gaseous Hf(OMe)4(PH3), name: tetramethoxo(phosphine)hafnium
functional: ωB97X-D3(BJ)
E_ZPE: 5.238 eV

amorphous 2:2:1 indium-gallium-zinc oxide, Zn atom (neighbours O at 1.92, 1.93 and 2.05 Å; H at 1.64 Å; nearest metal In at 3.03 Å; 1.64 Å from the defect) at interstitial H (charge -1; as H on metal; nearest metals Zn at 1.6 Å, In at 1.9 Å, In at 3.0 Å, Zn at 3.3 Å and Zn at 3.3 Å)
functional: LAK ΔSCF on r2SCAN geometries
remark: not checked against measurements; a learned potential made the glass; usually not the lowest form at this charge; includes a lasting rearrangement of the glass; without the cell's charged background, about 0.2 eV higher per unit of positive charge
Zn 2p XPS binding energy shift vs. the mean over Zn atoms in the defect-free film: -0.22 eV

third transition state in the aqueous cleavage of the Si-N bond of SiH(NH2)2-NHSiH3 (a cluster model of hydrogen-rich nitride or polysilazane) by HF2⁻, 3 further explicit waters, etchant at 1 mol/L, associative path; at this point: H transfer
functional: ωB97M-V/SMD//B3LYP-D4
Wiberg bond order between the central Si and the leaving N: 0.48
IAO charge on the central Si atom: 1.58 e
IAO atomic charge on the departing N atom: -1.03 e

Hf3 Sb1 in I-4, r2SCAN-optimized geometry
functional: HSE
areal ballistic conductance for transport normal to the (001) plane: 0.211 ×10¹⁵ S/m²
areal ballistic conductance for transport normal to the (100) plane: 0.119 ×10¹⁵ S/m²
areal ballistic conductance for transport normal to the (110) plane: 0.122 ×10¹⁵ S/m²
areal ballistic conductance for transport normal to the (101) plane: 0.201 ×10¹⁵ S/m²
areal ballistic conductance for transport normal to the (111) plane: 0.194 ×10¹⁵ S/m²

RbC8 in Fddd, r2SCAN structure, axes a < b < c
functional: LAK
ρ₀λ product along a (constant mean free path approximation): 15.9 ×10⁻¹⁶ Ω m²
b-axis ρ₀λ figure of merit in the constant-mean-free-path approximation: 15.9 ×10⁻¹⁶ Ω m²
ρλ along the c axis at constant λ: 157 ×10⁻¹⁶ Ω m²
resistivity times electron mean free path (same λ for all states, from the directional mean of the conductivity): 22.7 ×10⁻¹⁶ Ω m²

oxygen interstitial (O_i) in amorphous Ga-Zn oxide with Ga:Zn = 1:2, site hosting a peroxo group at defect charge 0, one O having Ga and Zn neighbors at 1.89 and 2.03 Å respectively, its partner three Zn at 2.05, 2.23 and 2.24 Å
functional: HISS
remark: a learned potential made the glass; not checked against measurements, and a related check on crystals missed; one site in one model
(2-/0) transition level below the conduction band: 1.81 eV
(2-/0) transition level above the valence band: 1.85 eV

the gas-phase dissociative ionization e⁻ + BaMe → Ba + CH3⁺ + 2 e⁻
functional: B2GP-PLYP-D3(BJ)//ωB97X-D3(BJ)
remark: not checked against measurements
thermodynamic threshold (T = 0 K): 11.50 eV

amorphous InGaZnO4, O atom (bonded to 1 In, 1 Ga and 2 Zn; 3.35 Å from the defect) at an O vacancy (charge +2; the missing O was bonded to 1 In and 2 Ga; nearest metals In at 2.1 Å, Ga at 2.6 Å, Ga at 2.7 Å, Ga at 2.8 Å and Zn at 3.0 Å)
functional: HSE06 on r2SCAN geometries
remark: such values missed their lab check; a learned potential made the glass; includes a lasting rearrangement of the glass
¹⁷O quadrupolar coupling constant C_Q: -3.13 MHz

Al1 Ni1 in Pm-3m, Mo substituting for Ni at the (112) antiphase boundary, fault vector 1/2[11-1]
functional: RPBE on r2SCAN geometries
remark: not checked against measurements
ΔE_seg (site adjacent to the fault plane, nearest position, negative = segregation favored): -0.423 eV

solid Zn(tmeda)(C4H7)2 (C4H7 has SMILES [CH-]=C(C)C), molecular crystal, sp. gr. P21/c, Z(primitive) = 4
functional: rev-vdW-DF2
remark: this method missed its lab check on differences between like compounds; this functional's sublimation energies depend on the pseudopotentials
static sublimation energy without vibrational contributions: 122.4 kJ/mol
latent heat of sublimation at 298 K, estimated by subtracting 2RT from the static energy: 117.4 kJ/mol
negative of the intermolecular contribution to the lattice energy (−U_inter): 128.3 kJ/mol
energy of the gas-phase optimised molecule relative to the isolated molecule in its crystal conformation: -6.0 kJ/mol

the gas-phase dissociative electron attachment e⁻ + SiH2(OSiMe3) → SiH2 + OSiMe3⁻
functional: B2GP-PLYP-D3(BJ)//ωB97X-D3(BJ)
remark: not checked against measurements
thermodynamic threshold (T = 0 K): 1.68 eV

first transition state for Si–O bond cleavage in Si(OSiH3)(OH)2-OSiH3 (SiO2 cluster model) by HF in water, no further explicit waters, etchant at 1 mol/L, associative path; at this point: Si-F forms and H transfer
functional: ωB97M-V/SMD//B3LYP-D4
Wiberg bond order between the central Si and the leaving O: 0.71
IAO charge on the central Si atom: 1.95 e
IAO atomic charge on the departing O atom: -1.02 e
WBI(Si–F, forming): 0.20

amorphous 3:1:2 indium-gallium-zinc oxide, O atom (neighbours Zn at 1.92 Å (which has 4 O), Zn at 2.08 Å (4 O), In at 2.17 Å (6 O), In at 2.24 Å (5 O); 1.94 Å from the defect) at an O vacancy (charge +2; the missing O was bonded to 2 In and 1 Zn; nearest metals Zn at 2.0 Å, In at 2.3 Å, In at 2.6 Å, Ga at 3.2 Å and Zn at 3.3 Å)
functional: r2SCAN with half a core hole
remark: such values missed their lab check; a learned potential made the glass
O K-edge absorption onset shift relative to the same atom without the defect: 0.65 eV
centre-of-gravity shift of the O K-edge absorption spectrum with respect to the same atom in the defect-free cell: -0.16 eV

Mo(111) with adsorbed CH2C(O)CHC(CH2)O
functional: r2SCAN+rVV10//rev-vdW-DF2
remark: the same calculation in rev-vdW-DF2 missed its lab check
ΔE_form with CH4, H2O and H2 gases as the energy reference: 3.03 eV

fluorinated α-Al2O3(0001), with 10.2 F per nm², ligand transfer F* + Al(CH3)3 → CH3* + AlF(CH3)2, which hands CH3 to a top Al atom (originally bonded to 2 O and 2 F), 1.37 nm² cell
functional: r2SCAN+rVV10
remark: the saddle may be that of another motion; the starting site has a lower form
interatomic C-Al distance in the activated complex (bond made by the reaction): 1.95 Å
interatomic Al-F distance in the activated complex (bond made by the reaction): 1.76 Å
Al-C separation at the saddle point (bond broken in the reaction): 3.13 Å
F-Al separation at the saddle point (bond broken in the reaction): 1.87 Å
lower bound on the imaginary frequency of the transition state: 41 cm⁻¹

beta-Si3N4, C_i center, total magnetic moment 0 μB for q = +4 and 1 μB for q = +3
functional: DD-r2SCAN
remark: an unsure charge correction; such values missed their lab check
spectral width of the emission at T = 0 K (e⁻ capture, initial q = +4): 0.65 eV

reaction Al(N(CH3)2)2(acac)* → Al(N(CH3)2)(acac)* + N(CH3)2* on Al-terminated θ-CuAl2(001), acac: acetylacetonate
functional: harmonic transition-state theory on RPBE//rev-vdW-DF2
log10 k_f(200 °C) in s⁻¹: 7.0
log10 k_f(300 °C) in s⁻¹: 8.1
log10 k_f(400 °C) in s⁻¹: 9.0
log10 of the reverse reaction rate per site in s⁻¹ at unit coverages and 300 °C: 6.9
log10 of the reactive sticking coefficient at 300 °C: -7.8

the reaction SiH3Cl* → SiH3* + Cl* on Si-terminated C54-TiSi2(111)
functional: harmonic transition-state theory on rev-vdW-DF2
remark: this method missed its lab check on barriers; a pose with a barely broken bond is lower
log10 k_f(200 °C) in s⁻¹: 8.9
log10 k_f(300 °C) in s⁻¹: 9.3
log10 k_f(400 °C) in s⁻¹: 9.5

Si(111), with one F on each top Si atom, etch step (*Si)SiF3 + F2(g) → *SiF + SiF4(g) (F2 breaking the last Si-Si back bond; once the site has reacted with 2 F2), 1.15 nm² cell
functional: rev-vdW-DF2//r2SCAN+rVV10
remark: r2SCAN+rVV10 missed its lab check on barriers; a higher saddle may lie on the way; a lower path may exist; an adsorbed atom starts beneath the surface; other bonds change too; the etchant has already bound at the start; the saddle may be that of another motion
activation barrier from an intermediate: 1.29 eV
E_TS − E_separated reactants: 0.12 eV

bare monoclinic ZrO2(-111), surface O atom (bonded to 3 Zr, and to Hf of the adsorbate; 0.3 Å below the adsorbate-free surface's top heavy atom) beside the adsorbed product of the step HfCl3* → HfCl2* + Cl* (earlier: HfCl4 dissociates at its bond to Cl), coverage 0.75 per nm²
functional: r2SCAN on r2SCAN+rVV10 geometries
remark: the product may have lower forms
Bader atomic charge q(O) in the electronic ground state: -1.32 e
Bader charge of O with the core hole (hole charge included): -0.82 e

a 6-atom Pd cluster on monolayer MoS2, lowest form found, unreacted with the surface
functional: rev-vdW-DF2
remark: the same calculation in r2SCAN+rVV10 missed its lab check
−E_form per atom of the adsorbed cluster, relative to isolated adatoms (positive = stable): 0.29 eV
dissociation energy for loss of one atom as an isolated adatom: 0.47 eV
excess energy per atom relative to the bulk metal: 1.40 eV
binding energy per atom relative to free atoms (positive = bound): 2.63 eV
dissociation energy into adsorbed 4-atom and 2-atom clusters: 0.78 eV
dissociation energy into adsorbed 3-atom and 3-atom clusters: 0.77 eV

gaseous MoHBr4
functional: PBE0-D3(BJ)
dipole moment of the molecule, μ: 0.28 D
HOMO energy level: -7.01 eV
calculated HOMO-LUMO separation: 2.79 eV
ZPE: 30.2 kJ/mol
entropy at 298 K and standard pressure: 421 J/(mol K)
harmonic ν̃ of the most intense IR band: 296 cm⁻¹

Zn–Ag pair (neutral atoms, isolated), lowest-energy electronic solution found, classical scattering integral over the repulsive part of the pair potential, energy as E_CM
functional: scalar-relativistic ωB97M-V
remark: not checked against measurements
transport cross section at 100 eV: 4.38 Å²
transport cross section at 300 eV: 2.76 Å²
transport cross section at 1000 eV: 1.48 Å²
transport cross section at 3000 eV: 0.801 Å²

am-SiO2 with a surface F concentration of 4.1 at./nm², C atom (in C2H4O; bonded to H, O and C, and to O of the surface) of reacted MeCHO (inserted into a surface Si-O bond), coverage 0.69 × 10¹⁴ cm⁻²
functional: HSE06 ΔSCF on r2SCAN+rVV10 geometries
remark: its lab check passed, but had no case like this; one small patch, and a learned potential made the glass; the surface is metastable, as it has a lower form; other products may be lower
C 1s XPS binding energy referred to the vacuum level of the surface before adsorption and calibrated to a single measured peak: 294.57 eV

Y–Os pair (neutral atoms, isolated), lowest potential curve found, separated-atom asymptote set to zero
functional: scalar-relativistic Hartree-Fock
remark: not checked against measurements; lacks spin-orbit coupling, which matters here
E_int at R = 1.8 Å: 4.421 eV
E_int at R = 2 Å: 1.629 eV

O-atom transfer WO2Cl2(g) + CO(g) → WOCl2(g) + CO2(g)
functional: PW6B95-D3(BJ)//ωB97X-D3(BJ)
remark: the same calculation in ωB97M-V missed its lab check on transition metals' reaction enthalpies; strong spin-orbit coupling is left out
Δ_rH(298 K): 114.9 kJ/mol

V_O with added H near the a-HfO2/a-SiO2 interface, 1.2 Å from interface 1 on the amorphous HfO2 side
functional: HSE
remark: one site in one model; this method missed its lab check
isotropic Hf-177 hyperfine coupling constant of the atom with the largest spin density, charge state 0: 217.6 MHz

fluorinated bixbyite In2O3(111), with 3.4 F per nm², reaction In* + PMe3(g) → In(PMe3)* at a top In atom (originally bonded to 3 O and 3 F), 1.78 nm² cell
functional: r2SCAN+rVV10
remark: not checked against measurements; a state may be metastable
ΔE of ligand uptake: -1.35 eV

O atom elimination from ReO(OH) upon gas-phase electron capture to leave the Re(OH)⁻ anion
functional: B2GP-PLYP-D3(BJ)//ωB97X-D3(BJ)
remark: not checked against measurements
thermodynamic threshold (T = 0 K): 6.20 eV

the aqueous equilibrium [Cu(H2O)6]²⁺ + C6H4NO2⁻ ⇌ [Cu(C6H4NO2)(H2O)4]⁺ + 2 H2O, ligand, in any protonation state: picolinate
functional: ωB97M-V/SMD//B3LYP-D4 with 12 explicit outer waters
remark: this method missed its lab check; the method's mean absolute error on like measurements is 1.8 log units
log10 of the association constant at 25 °C: 9.9
Δ_rG⦵(25 °C): -56.4 kJ/mol

cleavage of the Si–H bond in SiH2(SiH3)-H (Si cluster model) by aqueous OH⁻, plus 3 explicit H2O, etchant conc. 1 M, proceeding associatively
functional: r2SCAN-D4/SMD//B3LYP-D4
remark: this method missed its lab check; the change with temperature is unreliable
per-bond log10 TST rate (rate in s⁻¹) for 1 M etchant at T = 80 °C: 2.4

gaseous GeH3Me⁺, doublet, in loosely held pieces, cation of: methylgermane
functional: ωB97X-D3(BJ)
d_min(Ge–H): 1.543 Å
R_Ge–C: 1.933 Å